DFT results

## periclase (magnesium oxide), H–H defect pair (Hᵢ–Hᵢ), charge -1, spin 1/2, about D2h symmetry, nucleus: Mg with 1 H at 2.04 Å and 6 O at 2.04 to 2.19 Å, 2.04 Å from the atom with the most spin, mean of 4 alike
r2SCAN on HSE06 geometries results
remark: this charge is never the stable one; the isotropic part lacks core polarization
isotropic part of the ²⁵Mg hyperfine tensor: -1.89 MHz
²⁵Mg axial hyperfine parameter b (A∥ = a + 2b): -0.87 MHz